Relaxed structures from a DFT study of these cases:
- MoCl5 adsorbed on a full inhibitor layer of butylphosphonic acid (bound by BuPO3H2 → PC4H10O3* + ½ H2; 4.8 per nm²) on bare Pt(111)
- the reaction [C4H9O3P]H* + MoCl5 → [C4H9O3P]MoCl4* + HCl at a full inhibitor layer of butylphosphonic acid (bound by BuPO3H2 → PC4H10O3* + ½ H2; 4.8 per nm²) on bare Pt(111)
- the reaction MoCl5 → MoCl4* + Cl* at a full inhibitor layer of butylphosphonic acid (bound by BuPO3H2 → PC4H10O3* + ½ H2; 4.8 per nm²) on bare Pt(111)
- MoCl5 adsorbed on a full inhibitor layer of butylphosphonic acid (bound by BuPO3H2 → PC4H10O3* + ½ H2; 4.8 per nm²), less one molecule per cell, on bare Pt(111)
- the reaction MoCl5 → MoCl4* + Cl* at a full inhibitor layer of butylphosphonic acid (bound by BuPO3H2 → PC4H10O3* + ½ H2; 4.8 per nm²), less one molecule per cell, on bare Pt(111)

They can include metastable forms and reference structures, such as a clean host or a free molecule. Learned potentials proposed many of the starting structures, and made any amorphous part.

A slab (C32Cl4H79MoO24P8Pt100, net moment 1.1 μB), relaxed in r2SCAN+rVV10 with the first 50 atoms held:
248
Lattice="13.878 0 0 -6.939 12.0187 0 0 0 32.5" pbc="T T F"
Pt 0 1.602 6
Pt 2.776 1.602 6
Pt 5.551 1.602 6
Pt 8.327 1.602 6
Pt 11.102 1.602 6
Pt -1.388 4.006 6
Pt 1.388 4.006 6
Pt 4.163 4.006 6
Pt 6.939 4.006 6
Pt 9.715 4.006 6
Pt -2.776 6.41 6
Pt 0 6.41 6
Pt 2.776 6.41 6
Pt 5.551 6.41 6
Pt 8.327 6.41 6
Pt -4.163 8.814 6
Pt -1.388 8.814 6
Pt 1.388 8.814 6
Pt 4.163 8.814 6
Pt 6.939 8.814 6
Pt -5.551 11.217 6
Pt -2.776 11.217 6
Pt 0 11.217 6
Pt 2.776 11.217 6
Pt 5.551 11.217 6
Pt 1.388 0.801 8.266
Pt 4.163 0.801 8.266
Pt 6.939 0.801 8.266
Pt 9.715 0.801 8.266
Pt 12.49 0.801 8.266
Pt 0 3.205 8.266
Pt 2.776 3.205 8.266
Pt 5.551 3.205 8.266
Pt 8.327 3.205 8.266
Pt 11.102 3.205 8.266
Pt -1.388 5.609 8.266
Pt 1.388 5.609 8.266
Pt 4.163 5.609 8.266
Pt 6.939 5.609 8.266
Pt 9.715 5.609 8.266
Pt -2.776 8.012 8.266
Pt 0 8.012 8.266
Pt 2.776 8.012 8.266
Pt 5.551 8.012 8.266
Pt 8.327 8.012 8.266
Pt -4.163 10.416 8.266
Pt -1.388 10.416 8.266
Pt 1.388 10.416 8.266
Pt 4.163 10.416 8.266
Pt 6.939 10.416 8.266
Pt 0.017 0.029 10.515
Pt 2.79 0.007 10.534
Pt 8.321 0.018 10.523
Pt -1.363 2.404 10.536
Pt 4.162 2.404 10.521
Pt 6.961 2.392 10.532
Pt 9.709 2.397 10.51
Pt -2.756 4.815 10.514
Pt 0.029 4.8 10.543
Pt 5.534 4.792 10.51
Pt 8.328 4.825 10.485
Pt -4.142 7.214 10.532
Pt -1.406 7.198 10.534
Pt 1.374 7.217 10.523
Pt 4.154 7.197 10.483
Pt 6.945 7.237 10.523
Pt -2.781 9.633 10.532
Pt 0.007 9.602 10.532
Pt 2.758 9.606 10.51
Pt 5.573 9.606 10.518
Pt 8.32 9.615 10.526
Pt -1.399 12.002 10.516
Pt 4.169 12.012 10.481
Pt 1.373 2.425 10.596
Pt 2.773 4.768 10.575
Pt 11.1 1.604 12.744
Pt 9.719 3.996 12.738
Pt 2.783 6.405 12.745
Pt 4.157 8.803 12.737
Pt 5.53 11.209 12.742
Pt 2.756 1.632 12.779
Pt 5.565 1.597 12.752
Pt -1.408 4.003 12.785
Pt 6.969 4.018 12.75
Pt -0.028 6.421 12.782
Pt 5.556 6.416 12.75
Pt 8.306 6.42 12.767
Pt -4.175 8.818 12.784
Pt -1.403 8.81 12.776
Pt -5.553 11.213 12.757
Pt 0.011 11.22 12.76
Pt 2.783 11.215 12.75
Pt 4.208 3.995 12.949
Pt -0.02 1.568 12.993
Pt 8.332 1.604 12.992
Pt -2.808 6.4 12.978
Pt 1.387 8.81 12.951
Pt 6.921 8.826 12.996
Pt -2.773 11.225 12.969
Pt 1.34 4.06 13.058
C -0.052 1.217 15.029
C 8.663 1.618 15.035
C 4.534 3.838 14.987
C -3.095 6.174 15.013
C 1.597 8.888 15.005
C -2.582 11.349 15.021
H 9.712 1.917 15.127
H 5.373 3.159 15.131
C 1.433 4.44 15.094
H 9.815 5.671 15.126
C 6.901 8.961 15.061
H 0.027 0.135 15.174
H 3.032 1.02 15.243
H 2.353 5.015 15.192
H 2.599 9.297 15.175
H 5.27 10.398 15.191
H 0.381 10.666 15.155
H -1.623 11.852 15.183
H 4.117 5.946 15.337
H 0.039 6.091 15.272
H -3.71 8.22 15.279
H 7.75 9.613 15.299
H 8.584 0.575 15.359
H 0.884 1.662 15.368
H -1.536 2.753 15.415
H 3.638 3.339 15.36
H 7.608 3.486 15.389
H -2.316 5.488 15.35
H 1.587 7.851 15.356
H 7.131 7.953 15.423
H -2.49 10.317 15.374
H 1.592 3.456 15.546
H 5.802 5.5 15.525
H 4.824 8.746 15.611
C 3.256 0.067 15.749
H 11.78 1.117 15.716
C 4.778 5.149 15.708
H -0.406 9.213 15.738
C 5.626 9.489 15.703
C 0.559 9.731 15.712
H -4.614 11.507 15.738
C 12.652 1.777 15.81
C 0.337 5.183 15.824
C -3.089 7.466 15.79
H -2.076 7.885 15.834
C 7.8 2.527 15.891
H -0.563 4.569 15.918
H 6.824 2.064 16.079
H 9.425 3.384 16.995
H 1.949 10.677 17.042
H 1.698 6.261 17.11
H 9.186 6.874 17.082
C 1.027 10.093 17.12
C 3.686 0.364 17.188
H 4.555 1.033 17.168
C 8.533 2.788 17.213
C 4.529 4.964 17.204
C 0.839 5.59 17.221
C -3.671 7.25 17.187
C 5.905 9.806 17.175
H 6.651 10.608 17.218
C -0.805 1.937 17.273
H 0.103 2.546 17.298
H 3.522 4.56 17.345
H -3.855 9.401 17.306
H -0.26 11.823 17.325
H -0.63 7.157 17.524
H 8.885 1.83 17.611
H 2.223 1.919 17.567
H 5.205 4.203 17.602
H 3.896 6.98 17.646
H 6.368 8.935 17.641
H 4.222 11.135 17.617
H -0.532 0.964 17.694
H 11.691 3.548 17.7
H -3.13 6.478 17.737
H 1.275 9.184 17.677
H -2.927 11.457 17.67
H 1.198 4.705 17.757
H 7.344 4.47 17.924
H 5.639 6.733 17.854
C -0.013 10.912 17.883
C 2.58 0.991 18.028
C -0.248 6.27 18.044
C 4.657 6.267 17.988
C -3.7 8.555 17.986
H 3.914 9.439 17.994
C 4.686 10.218 18.002
H -0.944 10.35 18.012
H 1.729 0.313 18.125
C 12.026 2.607 18.154
H -1.103 5.603 18.192
H 11.134 1.989 18.284
C 7.696 3.494 18.278
H -2.769 8.735 18.532
H 6.818 2.902 18.563
O 7.682 7.729 18.759
P 8.777 8.634 19.112
O -5.36 10.173 19.198
O 8.851 0.077 19.362
O 4.196 2.524 19.532
O 9.73 4.833 19.49
H 7.663 10.587 19.545
P 0.566 11.438 19.501
O 1.295 7.911 19.602
P 3.17 1.456 19.66
O 0.263 3.364 19.692
P 0.226 6.848 19.681
P 5.157 10.536 19.719
P -1.22 3.013 19.801
P 8.64 3.83 19.776
H 3.731 3.941 19.819
P 4.456 5.997 19.765
O 6.332 11.481 19.751
O 3.375 4.89 19.931
H 8.991 1.631 19.996
H 10.897 4.484 19.987
H 3.148 11.474 20.032
O 6.536 0.495 20.078
H 2.819 7.482 20.098
H 0.861 9.334 20.146
O 9.358 2.517 20.234
O -1.091 7.507 20.244
O 3.849 0.16 20.304
H 5.605 0.26 20.285
H 1.272 2.404 20.256
H 0.531 4.734 20.261
O 3.771 7.307 20.348
H 12.851 0.931 20.444
O -1.975 4.219 20.357
O 5.749 5.778 20.442
O 5.635 9.218 20.397
H 4.946 8.521 20.509
O 0.523 10.228 20.47
O 3.909 11.006 20.504
O 1.96 1.72 20.587
O 0.656 5.692 20.596
O -4.483 8.254 20.569
O 12.445 1.791 20.741
H 6.906 4.864 20.708
O 7.665 4.215 20.906
H -1.57 6.985 20.925
H -3.675 11.683 20.923
Mo -4.03 8.55 22.312
Cl -5.029 10.677 22.255
Cl -2.994 6.468 22.473
Cl -2.07 9.551 22.748
Cl 8.525 8.016 24.027

A slab (C28Cl5H70MoO21P7Pt100, net moment 0.7 μB), relaxed in r2SCAN+rVV10 with the first 50 atoms held:
232
Lattice="13.878 0 0 -6.939 12.0187 0 0 0 30" pbc="T T F"
Pt 0 1.602 6
Pt 2.776 1.602 6
Pt 5.551 1.602 6
Pt 8.327 1.602 6
Pt 11.102 1.602 6
Pt -1.388 4.006 6
Pt 1.388 4.006 6
Pt 4.163 4.006 6
Pt 6.939 4.006 6
Pt 9.715 4.006 6
Pt -2.776 6.41 6
Pt 0 6.41 6
Pt 2.776 6.41 6
Pt 5.551 6.41 6
Pt 8.327 6.41 6
Pt -4.163 8.814 6
Pt -1.388 8.814 6
Pt 1.388 8.814 6
Pt 4.163 8.814 6
Pt 6.939 8.814 6
Pt -5.551 11.217 6
Pt -2.776 11.217 6
Pt 0 11.217 6
Pt 2.776 11.217 6
Pt 5.551 11.217 6
Pt 1.388 0.801 8.266
Pt 4.163 0.801 8.266
Pt 6.939 0.801 8.266
Pt 9.715 0.801 8.266
Pt 12.49 0.801 8.266
Pt 0 3.205 8.266
Pt 2.776 3.205 8.266
Pt 5.551 3.205 8.266
Pt 8.327 3.205 8.266
Pt 11.102 3.205 8.266
Pt -1.388 5.609 8.266
Pt 1.388 5.609 8.266
Pt 4.163 5.609 8.266
Pt 6.939 5.609 8.266
Pt 9.715 5.609 8.266
Pt -2.776 8.012 8.266
Pt 0 8.012 8.266
Pt 2.776 8.012 8.266
Pt 5.551 8.012 8.266
Pt 8.327 8.012 8.266
Pt -4.163 10.416 8.266
Pt -1.388 10.416 8.266
Pt 1.388 10.416 8.266
Pt 4.163 10.416 8.266
Pt 6.939 10.416 8.266
Pt 8.325 0.019 10.524
Pt -1.365 2.396 10.51
Pt 1.396 2.4 10.533
Pt 4.176 2.413 10.52
Pt 6.961 2.392 10.532
Pt 9.708 2.398 10.51
Pt -2.77 4.829 10.514
Pt 0.019 4.809 10.501
Pt 2.793 4.795 10.547
Pt 5.548 4.804 10.517
Pt 8.326 4.825 10.484
Pt -4.136 7.219 10.531
Pt 1.373 7.215 10.546
Pt 4.159 7.208 10.495
Pt 6.945 7.236 10.529
Pt -2.774 9.632 10.531
Pt 0.001 9.608 10.521
Pt 2.761 9.598 10.516
Pt 5.573 9.595 10.538
Pt 8.324 9.601 10.525
Pt -6.918 12.015 10.508
Pt -4.14 12.009 10.539
Pt -1.402 12.009 10.518
Pt 4.177 12.006 10.481
Pt -1.394 7.195 10.576
Pt 11.104 1.598 12.741
Pt -1.42 3.997 12.733
Pt 9.72 4.005 12.74
Pt 2.791 11.219 12.74
Pt 2.803 1.602 12.782
Pt 5.573 1.605 12.764
Pt 1.411 3.995 12.794
Pt 6.968 4.019 12.758
Pt -0.016 6.416 12.834
Pt 2.797 6.423 12.78
Pt 5.556 6.434 12.769
Pt 8.305 6.424 12.763
Pt -4.163 8.82 12.787
Pt -1.407 8.825 12.782
Pt 4.163 8.809 12.78
Pt -5.535 11.204 12.762
Pt 0.006 11.229 12.756
Pt 5.545 11.196 12.758
Pt 0.013 1.572 12.883
Pt 1.367 8.837 12.936
Pt 8.329 1.61 12.993
Pt 4.217 4.007 12.95
Pt -2.831 6.416 13.017
Pt 6.936 8.826 13.037
Pt -2.77 11.225 13.007
C -0.017 1.298 14.919
H 11.715 1.609 15.032
C 8.636 1.771 15.028
C 4.415 3.969 15.008
C 1.299 8.934 15.001
C -2.433 11.327 15.044
H 5.306 0.049 15.123
H 0.091 0.219 15.084
Cl 0.205 5.113 15.147
C -3.175 6.264 15.062
C 7.202 8.893 15.09
H 3.019 10.226 15.078
H 9.437 1.054 15.242
H 9.049 2.778 15.167
H 6.515 4.505 15.166
H 9.714 5.801 15.163
H 8.063 9.56 15.214
H 0.882 1.798 15.281
H 4.505 2.912 15.278
H 3.447 4.338 15.343
H 5.39 5.856 15.301
H 1.74 7.988 15.318
H 0.238 8.939 15.268
H -2.025 10.351 15.328
H -2.415 5.559 15.412
H 7.519 7.881 15.366
H -3.759 8.326 15.357
H 1.481 11.043 15.357
H 2.776 0.529 15.52
H 5.565 10.246 15.536
C 12.634 1.829 15.611
C 5.536 4.801 15.584
C 2.038 10.125 15.57
H -1.194 2.916 15.707
H 6.652 2.239 15.77
C -3.116 7.566 15.828
H -2.094 7.961 15.814
H 7.081 0.537 15.892
C -3.579 11.725 15.948
C 7.478 1.553 15.981
C 6.057 9.366 15.971
H 5.285 8.591 16.057
H -4.269 10.885 16.092
H 12.189 0.124 16.807
Cl 2.723 6.386 16.897
C 12.494 1.16 16.974
Cl 2.019 3.066 17.05
C 5.601 4.708 17.115
H 6.485 6.685 17.137
C 2.308 10.02 17.073
H 4.398 1.152 17.152
H 10.701 2.343 17.243
H 7.262 10.618 17.247
C 3.947 0.163 17.296
H 9.283 7.007 17.307
C -3.558 7.361 17.286
H 2.915 9.132 17.268
C 8.033 1.772 17.394
H 5.902 3.703 17.411
C 6.626 9.732 17.358
H 2.903 10.889 17.371
H -0.409 1.111 17.47
H 8.886 1.098 17.52
H 8.44 2.789 17.453
H 4.6 4.862 17.521
Mo 0.922 5.063 17.538
H 7.617 5.41 17.566
H 0.384 9.171 17.62
H -2.176 11.512 17.592
C 6.577 5.738 17.682
H -2.953 6.576 17.742
H 7.278 8.921 17.703
H -2.603 9.257 17.746
H 0.485 10.913 17.828
C 11.466 1.865 17.859
H -4.35 9.276 17.903
C 1.048 9.981 17.928
O -0.736 3.963 18.033
Cl -0.389 6.914 17.994
H 2.023 0.756 18.112
C -3.461 8.666 18.086
H 4.795 10.678 18.066
C 2.919 0.212 18.419
C 5.557 9.982 18.422
H 10.95 1.184 18.543
H 6.191 2.18 18.52
H 6.724 0.527 18.641
C 7.087 1.554 18.566
H 5.028 9.055 18.672
H -4.334 11.225 18.7
P -1.676 3.128 18.884
O 11.099 4.091 19.415
P 6.344 6.172 19.412
O 4.901 6.793 19.558
O 3.799 2.513 19.655
H 3.022 3.103 19.655
H 4.148 6.189 19.665
H 1.327 7.567 19.734
P 1.421 9.75 19.674
H 10.272 3.738 19.816
Cl 1.757 4.978 19.765
O 7.326 7.261 19.752
O 6.827 12.008 19.843
P 3.53 0.977 19.933
O 1.97 8.284 19.863
P -3.224 8.496 19.882
H -0.686 1.475 19.989
P 6.163 10.665 19.975
P 7.9 1.973 20.12
O -0.968 2.442 20.075
O 8.337 3.421 20.117
H 8.962 7.132 20.137
O 2.536 10.675 20.076
O 9.233 1.171 20.239
O -1.79 8.467 20.245
H 9.214 0.161 20.26
H 7.246 4.306 20.252
O 6.379 4.915 20.286
O -3.945 7.182 20.331
H 7.109 8.672 20.296
O 4.81 0.393 20.4
H -0.693 9.4 20.396
O 7.24 9.656 20.526
O 0.148 10.009 20.49
H 1.488 0.52 20.587
H -4.905 9.723 20.618
O -3.926 9.736 20.551
H 4.031 10.587 20.627
O 2.323 0.903 20.936
H 6.049 1.117 20.961
O 4.973 10.653 20.968
O 6.908 1.603 21.242

A slab (C28Cl5H70MoO21P7Pt100, net moment 0.9 μB), relaxed in r2SCAN+rVV10 with the first 50 atoms held:
232
Lattice="13.878 0 0 -6.939 12.0187 0 0 0 30" pbc="T T F"
Pt 0 1.602 6
Pt 2.776 1.602 6
Pt 5.551 1.602 6
Pt 8.327 1.602 6
Pt 11.102 1.602 6
Pt -1.388 4.006 6
Pt 1.388 4.006 6
Pt 4.163 4.006 6
Pt 6.939 4.006 6
Pt 9.715 4.006 6
Pt -2.776 6.41 6
Pt 0 6.41 6
Pt 2.776 6.41 6
Pt 5.551 6.41 6
Pt 8.327 6.41 6
Pt -4.163 8.814 6
Pt -1.388 8.814 6
Pt 1.388 8.814 6
Pt 4.163 8.814 6
Pt 6.939 8.814 6
Pt -5.551 11.217 6
Pt -2.776 11.217 6
Pt 0 11.217 6
Pt 2.776 11.217 6
Pt 5.551 11.217 6
Pt 1.388 0.801 8.266
Pt 4.163 0.801 8.266
Pt 6.939 0.801 8.266
Pt 9.715 0.801 8.266
Pt 12.49 0.801 8.266
Pt 0 3.205 8.266
Pt 2.776 3.205 8.266
Pt 5.551 3.205 8.266
Pt 8.327 3.205 8.266
Pt 11.102 3.205 8.266
Pt -1.388 5.609 8.266
Pt 1.388 5.609 8.266
Pt 4.163 5.609 8.266
Pt 6.939 5.609 8.266
Pt 9.715 5.609 8.266
Pt -2.776 8.012 8.266
Pt 0 8.012 8.266
Pt 2.776 8.012 8.266
Pt 5.551 8.012 8.266
Pt 8.327 8.012 8.266
Pt -4.163 10.416 8.266
Pt -1.388 10.416 8.266
Pt 1.388 10.416 8.266
Pt 4.163 10.416 8.266
Pt 6.939 10.416 8.266
Pt 0.018 0.009 10.521
Pt 8.328 0.017 10.528
Pt -1.367 2.389 10.52
Pt 4.166 2.401 10.519
Pt 6.964 2.388 10.53
Pt 9.71 2.393 10.515
Pt -2.774 4.829 10.511
Pt 0.018 4.805 10.496
Pt 5.548 4.798 10.509
Pt 8.328 4.822 10.484
Pt -4.146 7.22 10.528
Pt -1.398 7.211 10.521
Pt 1.396 7.22 10.525
Pt 4.164 7.205 10.496
Pt 6.946 7.233 10.527
Pt -2.781 9.636 10.526
Pt 0.011 9.611 10.516
Pt 2.765 9.601 10.527
Pt 5.572 9.598 10.537
Pt 8.317 9.611 10.526
Pt -4.147 12.011 10.541
Pt -1.4 12.002 10.514
Pt 4.174 12.003 10.488
Pt 1.38 2.404 10.58
Pt 2.786 4.778 10.57
Pt 5.578 1.584 12.748
Pt -1.435 3.998 12.723
Pt 6.987 4.009 12.749
Pt -0.013 6.438 12.735
Pt 2.79 1.582 12.794
Pt 11.095 1.591 12.754
Pt 9.719 4.001 12.751
Pt 2.808 6.425 12.783
Pt 5.563 6.428 12.766
Pt 8.32 6.416 12.768
Pt -4.166 8.822 12.777
Pt -1.403 8.828 12.76
Pt 4.164 8.807 12.788
Pt -5.547 11.209 12.777
Pt 0.012 11.22 12.761
Pt 2.788 11.205 12.763
Pt 5.542 11.187 12.764
Pt 1.408 3.993 12.85
Pt 4.247 3.988 12.926
Pt -0.022 1.557 12.979
Pt 8.334 1.588 13.005
Pt -2.804 6.426 12.962
Pt 1.372 8.832 12.959
Pt 6.947 8.812 13.014
Pt -2.771 11.213 13.003
C -0.218 1.273 15.024
H 11.526 1.673 15.004
C 4.567 3.861 14.961
Cl 0.465 4.66 15.019
C -2.802 6.501 15.029
C 1.134 8.84 15.015
C -2.464 11.355 15.038
C 8.594 1.664 15.054
C 7.189 8.83 15.069
H 13.718 0.186 15.158
H 4.868 0.348 15.175
H 8.97 2.675 15.248
H 4.696 2.8 15.194
H 6.655 4.441 15.15
H 0.068 9.018 15.19
H 8.015 9.528 15.231
H 9.405 0.959 15.265
H 3.594 4.179 15.323
H 10.176 4.574 15.339
H 5.495 5.765 15.261
H -1.778 6.244 15.309
H -2.976 7.556 15.266
H 1.367 7.816 15.31
H 7.536 7.824 15.333
H -1.658 10.646 15.264
H 3.049 9.712 15.441
H 0.68 1.729 15.451
H 9.048 5.917 15.502
H 5.513 10.13 15.487
H 1.717 10.863 15.458
C 5.662 4.716 15.552
C 12.399 1.819 15.671
H 6.574 2.049 15.714
C 10.077 5.599 15.725
C 2.002 9.842 15.741
H -4.491 11.764 15.672
H 7.036 0.355 15.785
H -1.391 2.896 15.82
C 7.404 1.374 15.943
H 5.227 8.446 15.896
C 5.992 9.233 15.903
H -3.969 10.095 15.942
C -3.638 11.14 15.964
Cl 2.937 6.275 16.543
H 11.361 0.311 16.8
C 12.105 1.089 17
Cl 2.421 2.839 17.104
C 5.691 4.626 17.088
H 6.233 6.723 17.139
C 10.306 5.56 17.246
H 13.006 0.562 17.333
Mo 1.267 4.856 17.343
C 6.44 9.544 17.343
C 1.932 9.685 17.267
H 7.098 10.417 17.32
H 4.091 0.544 17.363
C 7.845 1.568 17.4
H 6.183 3.703 17.393
H -2.57 5.163 17.437
C -3.188 11.522 17.38
H 8.264 2.577 17.502
H 4.668 4.568 17.461
Cl -0.2 6.704 17.521
H -2.937 7.614 17.507
H 2.312 8.696 17.539
H -0.18 9.178 17.476
H 8.672 0.882 17.62
H 9.593 4.863 17.702
H 7.504 5.655 17.723
C 6.42 5.811 17.716
H 7.034 8.719 17.749
H 2.604 10.421 17.717
H -2.323 10.911 17.661
H 0.18 10.889 17.667
H 10.835 2.68 17.808
H 9.211 7.383 17.753
H 4.614 10.576 17.759
O -0.342 3.779 17.864
C -3.682 6.928 17.918
C 0.549 9.883 17.878
C 11.593 1.968 18.15
H -5.194 11.878 18.128
H 5.859 1.975 18.237
C 5.238 9.821 18.241
H 4.62 8.927 18.36
C -4.279 11.358 18.43
H 6.42 0.354 18.546
C 6.756 1.389 18.46
H -4.532 10.304 18.582
H 11.118 1.366 18.933
P -0.994 2.919 18.951
P 5.934 6.215 19.404
O 4.498 6.857 19.362
O 0.08 1.922 19.489
H 3.743 6.241 19.477
H 0.622 7.49 19.545
Cl 1.942 5.038 19.595
H -0.195 0.948 19.668
P -3.378 6.866 19.695
P 0.616 9.671 19.665
H 2.134 1.95 19.824
O 6.886 7.287 19.89
P 5.554 10.483 19.888
O 6.673 11.496 19.862
P 3.129 0.011 20.032
O 3.022 1.578 19.973
O 7.677 3.415 20.014
H -1.838 4.755 20.05
O -2.15 6.092 20.026
O 1.1 8.219 19.983
P 7.366 1.955 20.06
O -1.566 3.723 20.107
O -3.257 8.379 20.132
H 6.656 4.263 20.2
H 8.357 6.747 20.243
O -0.859 9.732 20.202
O 5.822 4.951 20.252
H -2.337 8.681 20.265
H -1.405 10.592 20.268
O 1.572 10.63 20.288
O 4.252 11.237 20.327
H 8.594 0.202 20.407
O 8.695 1.193 20.352
O 9.241 6.296 20.391
H 3.395 10.758 20.393
O -2.383 11.74 20.392
H 6.262 8.504 20.548
H -5.748 11.383 20.748
H 5.598 0.935 20.894
O 5.803 9.345 20.899
O 6.29 1.605 21.131
O -4.813 11.46 21.078

A slab (C28H70O21P7Pt100), relaxed in r2SCAN+rVV10 with the first 50 atoms held:
226
Lattice="13.878 0 0 -6.939 12.0187 0 0 0 27.5" pbc="T T F"
Pt 0 1.602 6
Pt 2.776 1.602 6
Pt 5.551 1.602 6
Pt 8.327 1.602 6
Pt 11.102 1.602 6
Pt -1.388 4.006 6
Pt 1.388 4.006 6
Pt 4.163 4.006 6
Pt 6.939 4.006 6
Pt 9.715 4.006 6
Pt -2.776 6.41 6
Pt 0 6.41 6
Pt 2.776 6.41 6
Pt 5.551 6.41 6
Pt 8.327 6.41 6
Pt -4.163 8.814 6
Pt -1.388 8.814 6
Pt 1.388 8.814 6
Pt 4.163 8.814 6
Pt 6.939 8.814 6
Pt -5.551 11.217 6
Pt -2.776 11.217 6
Pt 0 11.217 6
Pt 2.776 11.217 6
Pt 5.551 11.217 6
Pt 1.388 0.801 8.266
Pt 4.163 0.801 8.266
Pt 6.939 0.801 8.266
Pt 9.715 0.801 8.266
Pt 12.49 0.801 8.266
Pt 0 3.205 8.266
Pt 2.776 3.205 8.266
Pt 5.551 3.205 8.266
Pt 8.327 3.205 8.266
Pt 11.102 3.205 8.266
Pt -1.388 5.609 8.266
Pt 1.388 5.609 8.266
Pt 4.163 5.609 8.266
Pt 6.939 5.609 8.266
Pt 9.715 5.609 8.266
Pt -2.776 8.012 8.266
Pt 0 8.012 8.266
Pt 2.776 8.012 8.266
Pt 5.551 8.012 8.266
Pt 8.327 8.012 8.266
Pt -4.163 10.416 8.266
Pt -1.388 10.416 8.266
Pt 1.388 10.416 8.266
Pt 4.163 10.416 8.266
Pt 6.939 10.416 8.266
Pt 0.01 0.01 10.523
Pt 8.329 0.021 10.53
Pt -1.369 2.398 10.521
Pt 1.384 2.387 10.53
Pt 4.172 2.411 10.525
Pt 6.964 2.392 10.54
Pt 9.71 2.402 10.515
Pt -2.771 4.827 10.523
Pt 0.014 4.806 10.491
Pt 2.792 4.791 10.532
Pt 5.542 4.79 10.533
Pt 8.32 4.817 10.497
Pt -4.145 7.208 10.535
Pt -1.397 7.208 10.521
Pt 1.39 7.223 10.521
Pt 4.166 7.206 10.5
Pt 6.945 7.228 10.532
Pt -2.773 9.63 10.524
Pt 0.018 9.611 10.525
Pt 2.759 9.603 10.533
Pt 5.568 9.601 10.535
Pt 8.319 9.606 10.526
Pt -4.141 12.008 10.533
Pt -1.391 12.011 10.52
Pt 4.167 12.008 10.488
Pt 11.109 1.606 12.745
Pt 2.783 1.606 12.773
Pt 5.57 1.61 12.765
Pt -1.386 4.016 12.758
Pt 1.387 4.007 12.776
Pt 6.958 4.013 12.779
Pt 9.733 4.011 12.756
Pt 0.014 6.394 12.761
Pt 2.781 6.402 12.769
Pt 5.553 6.414 12.771
Pt 8.323 6.41 12.778
Pt -4.162 8.815 12.775
Pt -1.381 8.813 12.754
Pt 4.154 8.802 12.779
Pt -5.548 11.217 12.763
Pt 0.023 11.216 12.767
Pt 2.79 11.205 12.767
Pt 5.541 11.214 12.763
Pt 0.01 1.605 12.962
Pt 8.343 1.602 12.994
Pt 4.168 3.994 12.982
Pt -2.771 6.424 12.972
Pt 1.378 8.797 12.991
Pt 6.933 8.82 12.998
Pt -2.761 11.213 12.957
C -0.097 1.478 15.02
C 8.632 1.68 15.037
H 11.871 2.526 15.047
C -2.675 6.52 15.033
C 1.223 8.643 15.05
C -2.522 11.335 14.997
H 4.914 0.28 15.146
C 4.091 4.024 15.05
C 7.048 8.897 15.061
H 13.568 0.418 15.205
H 9.136 2.637 15.215
H 5.109 5.918 15.189
H 0.163 8.453 15.248
H 9.342 0.878 15.269
H 3.076 4.35 15.3
H -1.722 6.058 15.315
H -2.624 7.591 15.254
H 1.787 7.746 15.323
H 7.92 9.528 15.256
H 5.423 10.315 15.287
H -1.817 10.544 15.278
H 0.912 1.699 15.386
H 4.21 2.983 15.371
H 9.088 6.269 15.433
H 7.286 7.876 15.376
H -4.598 11.836 15.374
H 6.139 4.534 15.507
H 10.029 4.785 15.5
H 1.195 10.758 15.457
H 6.631 2.289 15.587
H 2.785 10.02 15.566
C -1.129 2.366 15.693
C 5.128 4.928 15.678
H 6.949 0.574 15.806
C 10.052 5.852 15.758
H 5.03 8.688 15.809
C 5.836 9.434 15.801
C 1.725 9.859 15.796
C -3.778 11.273 15.838
C 7.397 1.569 15.903
H -0.702 3.351 15.901
H -4.123 10.238 15.942
H 11.533 0.923 16.706
C 12.259 1.697 16.984
H 3.777 0.9 17.067
C 4.897 5.145 17.177
H 6.015 6.995 17.163
C 6.215 9.849 17.232
H 6.887 10.709 17.172
C -3.464 11.874 17.207
H 3.906 5.584 17.331
C 10.208 5.997 17.278
H -3.244 8.136 17.282
C 1.563 9.726 17.318
C 7.787 1.836 17.36
H 8.195 2.85 17.438
H -0.338 10.748 17.406
H 13.089 1.171 17.465
H 10.89 3.308 17.502
H -0.5 8.992 17.468
H 4.396 10.97 17.517
H -2.656 5.688 17.551
H 8.944 7.749 17.607
H -2.599 11.357 17.636
H 8.597 1.159 17.653
H 4.895 4.19 17.711
H 6.967 5.604 17.665
C 5.975 6.067 17.743
H 1.999 8.779 17.659
H 6.773 9.05 17.731
H 1.413 0.24 17.779
H 9.517 5.318 17.79
C -3.903 7.421 17.786
C 0.116 9.834 17.805
H 2.134 10.526 17.795
O -0.251 4.59 17.944
H 5.761 2.28 18.032
C 11.62 2.656 17.99
C 4.982 10.217 18.054
H 4.332 9.346 18.19
C -4.622 11.799 18.193
C 6.627 1.687 18.345
H 6.287 0.649 18.403
H -4.859 10.763 18.448
H 11.08 2.109 18.772
P -1.04 3.704 18.817
O 2.561 2.189 19.437
H 1.623 2.504 19.458
P 5.769 6.534 19.463
P -3.559 7.552 19.544
O -0.1 2.626 19.554
O 4.301 7.152 19.554
P 0.035 9.901 19.608
O 13.219 -0.001 19.681
P 2.704 0.65 19.713
H -0.501 1.735 19.704
P 5.27 10.908 19.697
O 6.767 7.617 19.795
O 7.517 3.697 19.947
H -1.883 5.393 19.936
O -2.175 7.078 19.86
O -3.787 9.066 19.919
P 7.109 2.253 19.986
O -1.819 4.405 19.982
O -1.439 10.32 19.989
H -1.854 11.249 20.018
O 4.128 0.401 20.131
H 3.715 6.66 20.14
H -0.696 7.897 20.054
O 0.138 8.438 20.136
H -2.929 9.522 20.075
O 1.105 10.784 20.148
H 6.599 4.553 20.212
H 8.298 7.083 20.193
H 3.108 10.955 20.239
O 3.9 11.52 20.164
O 9.231 6.741 20.301
H 6.12 8.954 20.346
H 8.199 0.42 20.4
O 8.342 1.403 20.42
O 5.771 5.301 20.358
H 0.76 0.033 20.466
H 5.168 1.45 20.679
O 5.624 9.766 20.684
O 1.691 0.202 20.802
O 5.925 2.037 20.969
